First-principles data

K2PtSi2 [No. 164], (11-20) surface, film thickness 8.6 Å
functional: PBE
EA: 3.54 eV

LaOF [F-43m], (110) surface, 10.2 Å film
functional: SCAN
EA: 0.67 eV

GeSi2N4 [P21/m], (010) surface, 4.4 Å film
functional: PBEsol
EA: 5.24 eV

Janus SnSSe [No. 156], nanosheet, 2L
functional: HSE06@PBE
remark: doubtful
EA: 5.37 eV

zinc-blende GaP, (110) surface, film thickness 7.8 Å
functional: PBE
EA: 4.08 eV
experimental value: electron affinity 3.45 eV (single crystal, (110) face, cleaved surface, approximate preliminary value, photoemission)

Hf2ZrS6, nanosheet
functional: HSE03
EA: 5.05 eV

scheelite-type YVO4 [I41/a], (001) surface, 8.3 Å film
functional: PBEsol
EA: 4.50 eV

InAl2N3 [Cmc21], (110) surface, 4.9 Å film
functional: r2SCAN
EA: 3.79 eV

ZrO2, (010)-cut slab, approx. thickness 8 Å, Hf instead of the outermost Zr
functional: LDA
EA: 1.69 eV

Li3LaCSe [No. 156], (11-20) surface, film thickness 10.1 Å
functional: r2SCAN
EA: 1.69 eV

Sr2OS [No. 166], (11-20) surface, film thickness 3.9 Å
functional: PBE0@PBE
EA: 1.37 eV

BiSb3Se2Te4, neutral Te vacancy (site 1 of 4) in a sheet, supercell size: 20 atoms
functional: HSE06@PBE
EA: 4.10 eV

WMoS4 [No. 12], nanosheet, layer count 1
functional: TPSS
EA: 4.04 eV

GeBi2Te4 [R-3m], sheet, 1 layer
functional: r2SCAN
EA: 4.09 eV

10H-PbI2, nanosheet, 2L
functional: PBE0@PBE
EA: 3.26 eV

TiO2-II [No. 60], (010) surface, film thickness 8.4 Å
functional: r2SCAN
EA: 4.47 eV
experimental value: TiO2 (phase not stated): electron affinity 4.2 eV (approximate, solar cell photoanode)